## freestanding (011)-oriented HfO2 thin film 8 cation layers thick, cut from the ferroelectric orthorhombic Pca2_1 phase, polar axis ∥ c, biaxial strain ε = +1.5%, 1 × (OH⁻ on the +P face, H⁺ on the −P face) added per 38 Å² surface cell
r2SCAN+rVV10 results
remark: not checked against measurements; sensitive to the arrangement of H
vacuum level difference between the polar faces (positive minus negative): 1.56 eV
ionisation energy change ΔIE from the bare film (bulk band-edge reference, two-face average): 0.48 eV

## a free-standing (101) film of 8 cation layers cut from polar orthorhombic (Pca21) Hf0.5Zr0.5O2, polar axis c, Hf and Zr in alternate planes, with 4 H2O taken up on each face per 37 Å² cell
PBEsol on r2SCAN+rVV10 geometries results
remark: not checked against measurements; it may have no barrier to the lower form; some molecules are loosely bound and turn easily; sensitive to the arrangement of H; only metastable
vacuum level difference between the polar faces (positive minus negative): -2.05 eV

## freestanding (001)-oriented ZrO2 thin film 6 cation layers thick, cut from the ferroelectric orthorhombic Pca2_1 phase, polar axis along c, 1×2 cell, OH⁻ added to the positive face and H⁺ to the negative face, 3 of each per 53 Å² cell
r2SCAN on r2SCAN+rVV10 geometries results
remark: not checked against measurements; sensitive to the arrangement of H
vacuum level difference between the polar faces (positive minus negative): 0.51 eV